SnGeSe2 (space group Pmn21) (+1.6% biaxial strain in the (010) plane) was studied in SCAN, where its harmonic average of the effective mass of holes over crystal directions equals 0.257 m₀.